Computed values

GGA-PBE gives rhombohedral aluminum carbide [#166] (+3% biaxial strain in the (0001) plane) a hole mass (harmonic mean over directions) of 0.674 m_e, an energy relative to the unstrained cell of 25.17 meV/atom and a mean in-plane stress, positive in tension of 10.88 GPa.
PBEsol+D3 gives aluminum nitride [#194] (+1.5% uniaxial strain along [11-20], other dimensions held) a hole mass (harmonic mean over directions) of 0.674 m_e, an energy relative to the unstrained cell of 3.508 meV/atom and a uniaxial stress, positive in tension of 8.615 GPa.